With r²SCAN + SOC, we obtain for GaPSe4 [I-4] a hole-band spin splitting of 8 meV, a valence-band linear Rashba/Dresselhaus spin-splitting coefficient of 0.18 eV Å and a SOC-induced conduction-band spin splitting of 0.00 meV.
With r²SCAN + SOC, we obtain for Mg6GeO8 [Fm-3m] a hole-band spin splitting of 0.00 meV, a valence-band linear Rashba/Dresselhaus spin-splitting coefficient of 0.00 eV Å, a SOC-induced conduction-band spin splitting of 0.00 meV and a conduction-band spin-splitting coefficient α of 0.00 eV Å.